Calculated properties

compound, symmetry, case, theory, result
BiGa2Sb, No. 122, face: (0 0 1), "r2SCAN+rVV10, with faces that a learned potential relaxed and DFT didn't", "nanoparticle formation energy ΔEf at a size of 5 nm, using slab models relaxed only with a machine-learned interatomic potential 0.047 eV/atom"
LiMgPdSb, F-43m, (110) surface, r2SCAN+rVV10, E_surf 0.59 J m⁻²
LiPr2Ir2, Immm, -, r²SCAN, average volume per atom 21.5 Å3/atom
InCuGeS4, No. 82, -, HSE06, theoretical Eg^dir 2.44 eV